At the r2SCAN+rVV10 level, Cs$_2$SnCl$_6$(110)/CuInSe$_2$(110) shows a work of separation of 0.130 J/m², a shortest distance across of 2.91 Å and an interface dipole of -0.369 eV. According to r2SCAN+rVV10 with HSE06 band edges, the Rh$_2$O$_3$(100)/Cu$_2$ZnSnS$_4$(100) interface, fit 2 has a valence offset (film less substrate) of -0.333 eV and a conduction offset (film less substrate) of 0.900 eV. According to r2SCAN+rVV10, NbB$_2$(0001)/TiC(100), fit 2 has a work of separation of 4.32 J/m², a shortest distance across of 2.21 Å and a contact potential of 0.0428 eV. At the r2SCAN with HSE06 band edges level, a HfW gate electrode on HfO$_2$ (remark: a learned potential made the glass; doubtful) shows a hole barrier of 4.38 eV.